Simulation summary

Ag$_{2}$HgI$_{4}$ (I$\bar{4}$)
functional: the Wannier-Mott model (on r2SCAN's masses and permittivity)
remark: by the Wannier-Mott model
calculated exciton binding energy included in the optical gap: 0.08 eV

Th$_{3}$O$_{4}$S$_{2}$ (I4/mmm)
functional: the Wannier-Mott model (on r2SCAN's masses and permittivity)
remark: by the Wannier-Mott model
calculated exciton binding energy included in the optical gap: 0.11 eV

cubic BaZrO$_{3}$
functional: G0W0 with the Bethe-Salpeter equation (from r2SCAN)
calculated exciton binding energy included in the optical gap: 0.33 eV

LiZn$_{2}$InSe$_{4}$ (I$\bar{4}$2m)
functional: the Wannier-Mott model (on r2SCAN's masses and permittivity)
calculated exciton binding energy included in the optical gap: 0.05 eV

BaZrN$_{2}$ (P4/nmm)
functional: the Wannier-Mott model (on r2SCAN's masses and permittivity)
calculated exciton binding energy included in the optical gap: 0.06 eV